Calculated properties

YCo2Al2B (P4/mmm) was studied in r²SCAN, where its shear modulus equals 96 GPa and its Young's modulus equals 233 GPa.
Within r2SCAN+U, Gd2V2O7 (P-1) is found to have an energy of formation of -3.12 eV per atom.
copper thiochromite (CuCr2S4) (Fd-3m) was studied in r²SCAN, where its shear modulus equals 42 GPa and its Young's modulus equals 111 GPa.
Within HSE, Ba2CePtO6 (Fm-3m) is found to have an energy of formation of -2.43 eV per atom.
Within HSE, Ca7Ru2O12 (R32) is found to have a net moment of 0.00 μB per atom.
Cu15O12(AsO4)2 (P-1) was studied in r²SCAN, where its bulk modulus equals 114 GPa.
AgGaSnO2 (C2/m) was studied in r2SCAN+rVV10, where its volume equals 15.6 Å³ per atom.
Zr3WOs3Si2 (P-62m) was studied in r²SCAN, where its density equals 11.96 g/cm³, its cohesive energy equals 7.17 eV/atom and its states at Fermi level equals 0.448 per eV per atom.
Y9C (C2221) was studied in r²SCAN, where its density equals 4.39 g/cm³, its energy above competing phases equals 26 meV/atom, its cohesive energy equals 4.57 eV/atom and its states at Fermi level equals 0.54 per eV per atom.
Within r2SCAN+U, TiTaO3 (P-1) is found to have a largest atomic moment of 0.61 μB, a magnetisation of 0.00 T and a lead of parallel spins over the best other order of -33 meV per magnetic atom.
FeTiTe (F-43m) was studied in the RPA on formation and cohesion (on r2SCAN's orbitals) (remark: from hcp Ti), where its formation energy by the RPA equals -0.52 eV per atom.
Nb2MoO7 (I4mm) was studied in r2SCAN+rVV10, where its computed band gap equals 0.34 eV.